{"formula": "Ru2Ni6Si3Ge", "sg": "Pm", "xc": "GGA-PBEsol", "atomic volume [Å3/atom]": 11.6}
{"formula": "Pb4SnSe2Te3", "sg": "R-3m", "xc": "optPBE-vdW", "E_form [eV/atom]": -0.46}